Q: What does r2SCAN+rVV10//rev-vdW-DF2 give for the reaction Ti(CH3)Cl3* → TiCl3* + CH3* on Al-terminated γ-TiAl(110) precovered with 8.8 Cl per nm² (1.37 nm² cell) (remark: the same calculation in rev-vdW-DF2 missed its lab check on clean surfaces' barriers; the surface itself rearranges; the layer rearranges into a lower form than its reference; an adsorbed state may be short-lived; the layer has a lower arrangement that the search missed; counts from the reactant's rearranged layer; the top may be too high, as its layer is in a higher form than the reactant's; the search may have missed a lower arrangement of the layer; may include a further rebuilding of the surface; the layer is metastable; no saddle, and the path may rise further; the slab's lower magnetic state isn't used)?
A: The energy of the proposed path's top above the adsorbed reactant is 1.67 eV.